When CsTlHg2Se4 in I222 is calculated with hybrid DFT (HSE06), the calculated bandgap is 2.04 eV.